compound, symmetry, functional, result, expt.
Mn5Co, "Pmmm, orthorhombic", RPA@r2SCAN, ΔHf 0.12 eV per atom, -
Ta3Nb2Al6, "Cmmm, orthorhombic", DFT (PBEsol), average DOS within approximately ±0.4 eV of the Fermi level 0.539 states/eV per atom, -
Co3Al5, Cmmm, DFT (PBEsol), average DOS within approximately ±0.4 eV of the Fermi level 0.512 states/eV per atom, -
SrCu2SiS4, "I-4, tetragonal", r2SCAN meta-GGA, D_calc 3.628 g/cc; avg. NN distance rNN 2.287 angstrom, SrCu2SiS4 (trigonal): density = 3.825 g/cm³ (from X-ray cell)